When WPBr (space group P-6m2) is calculated with rev-vdW-DF2, the average volume per atom is 18.4 Å^3/atom.